tetragonal KSn₂Br₅ (I4/mcm, #140) | r2SCAN+rVV10, averaged at 300 K | mean hole mass 1.82 mₑ
orthorhombic InOCl (indium oxide chloride) (Pmmn, #59) | a calculation of effective masses (r2SCAN on HSE06+D3's structure, without spin-orbit coupling) | mean hole mass 1.70 mₑ | density-of-states mass of the electrons 0.35 mₑ | electron mass in the lightest direction 0.30 mₑ | electron mass in the heaviest direction 0.43 mₑ | electrons' distance to the next band at their edge 2.73 eV | density-of-states mass of the holes 5.94 mₑ
rhombohedral CaCdSn₂O₆ (R3, #146) | a calculation of effective masses (r2SCAN on HSE06's structure, without spin-orbit coupling) | mean hole mass 5.84 mₑ | density-of-states mass of the electrons 0.28 mₑ | electron mass in the lightest direction 0.28 mₑ | electron mass in the heaviest direction 0.29 mₑ | electrons' distance to the next band at their edge 4.35 eV | density-of-states mass of the holes 14.01 mₑ
orthorhombic AgFeSe₂ (Pna2₁, #33) | r2SCAN+rVV10, averaged at 300 K | mean hole mass 0.60 mₑ
tetragonal Sr₂AlSbO₆ (P4/mmm, #123) | a calculation of effective masses (r2SCAN on HSE06's structure, without spin-orbit coupling) | mean hole mass 1.39 mₑ | density-of-states mass of the electrons 0.37 mₑ | electron mass in the lightest direction 0.37 mₑ | electron mass in the heaviest direction 0.41 mₑ | electrons' distance to the next band at their edge 3.72 eV | density-of-states mass of the holes 2.85 mₑ
tetragonal MgBeTe₂ (I4̄2d, #122) | r2SCAN+rVV10, averaged at 300 K | mean hole mass 0.65 mₑ
cubic K₃CuO (Pm3̄m, #221) | r2SCAN, averaged at 300 K | mean hole mass 2.593 mₑ
Ba3SnSe3S (R3m) | r2SCAN, averaged at 300 K | mean hole mass 0.36 mₑ